First-principles data

r2SCAN+rVV10 with HSE06 band edges gives tetragonal HgCdTe2 (001) [zincblende (100)] on a TiO2 (100) [P4_2/mnm] substrate a valence band offset ΔE_v (positive if lower in TiO2) of 2.80 eV and a conduction band offset ΔE_c (positive if lower in TiO2) of -0.146 eV.

r2SCAN+rVV10 with HSE06 band edges predicts that cubic BaTe (100) on a kesterite-type Cu2ZnSnS4 (100) substrate has a valence band offset ΔE_v (positive if lower in Cu2ZnSnS4) of -0.160 eV and a conduction band offset ΔE_c (positive if lower in Cu2ZnSnS4) of 0.554 eV.

r2SCAN+rVV10 with HSE06 band edges predicts that cubic Na2S (110) on a cubic CdTe (110) substrate has a valence band offset ΔE_v (positive if lower in CdTe) of -1.69 eV and a conduction band offset ΔE_c (positive if lower in CdTe) of 0.600 eV.

r2SCAN+rVV10 with HSE06 band edges gives α-CaF2 (111) on an orthorhombic BaPdS2 (010) substrate a valence band offset ΔE_v (positive if lower in BaPdS2) of -5.23 eV and a conduction band offset ΔE_c (positive if lower in BaPdS2) of 3.06 eV.